DFT results

| Formula | Case | Theory | Remark | Minimum Au-Au interatomic distance in the cluster [angstrom] | Minimum distance to surface O atoms [angstrom] | sum of the Bader charges of the cluster atoms [e] | Total Hirshfeld spin moment of the cluster [μB] | E_adh (vs. isolated cluster at its as-adsorbed geometry, positive if bound) [eV] |
|---|---|---|---|---|---|---|---|---|
| Au_n (n = 3) on bare rutile-phase TiO2(110) | most stable isomer lying flat on the surface | r²SCAN+rVV10 | depends on the slab's thickness | 2.55 | 2.23 | 0.13 | 0.6 | 2.84 |